When trigonal Cu₂Pd₃Ti in P3̄m1 is calculated with r²SCAN, the incompressibility is 179 GPa.
We ran r²SCAN+rVV10 on orthorhombic CsNa₂O₄RbZr in Ima2 and found that its incompressibility is 35 GPa.
We ran r²SCAN on rhombohedral CLuSc in R3̄m and found that its incompressibility is 83 GPa.
When La3AsTe3 in P213 is calculated with GGA-PBEsol, the incompressibility is 62 GPa.
When monoclinic In₃IrNi in P2₁/m is calculated with GGA-PBEsol, the incompressibility is 127 GPa.
When Mg2Ti3O8 in P4332 is calculated with r²SCAN, the incompressibility is 131 GPa.
When triclinic CuO₈V₃ in P1̄ is calculated with r²SCAN+rVV10, the incompressibility is 62 GPa.
When tetragonal LaO₆RbThTi in P4/nmm is calculated with r²SCAN, the incompressibility is 105 GPa.
When Tb3Ir2Ge3 in Cmcm is calculated with r²SCAN, the incompressibility is 116 GPa.
We ran r²SCAN on cubic CoMn in Pm3̄m and found that its incompressibility is 206 GPa.
We ran r²SCAN on monoclinic Pd₅Se₄ in P2₁/c and found that its incompressibility is 110 GPa.
We ran r²SCAN on rhombohedral LaMg₂Ni₉ in R3̄m and found that its incompressibility is 140 GPa.
We ran r²SCAN+rVV10 on Hf2O3S in P4/nmm and found that its incompressibility is 225 GPa.
We ran r²SCAN on monoclinic C₃Hf₂Ta₂ in C2/m and found that its incompressibility is 231 GPa.
When tetragonal C₂TiV in I4₁/amd is calculated with r²SCAN, the incompressibility is 292 GPa.
We ran r²SCAN on orthorhombic Mn₂O₆Ti in Pnnm and found that its incompressibility is 247 GPa.
We ran r²SCAN on trigonal Ir₂Si₃ in P3̄m1 and found that its incompressibility is 221 GPa.
We ran r²SCAN+rVV10 on rhombohedral S₁₀Se₆SiZn₁₅ in R3m and found that its incompressibility is 70 GPa.
We ran r²SCAN on cubic Pt₃Tc in Pm3̄m and found that its incompressibility is 255 GPa.
We ran r²SCAN on monoclinic N₈Nd₄SmTa₂Tb in C2 and found that its incompressibility is 173 GPa.
We ran r²SCAN+rVV10 on orthorhombic AlIPo in Pnma and found that its incompressibility is 18 GPa.
When hexagonal Bi₄Sb₅Sn₃Sr₄Th₈ in P6₃mc is calculated with r²SCAN+rVV10, the incompressibility is 56 GPa.
When CoIr in P-3m1 is calculated with r²SCAN, the incompressibility is 288 GPa.
When tetragonal As₅Ba₂KMgMn₄ in P4mm is calculated with r²SCAN+rVV10, the incompressibility is 45 GPa.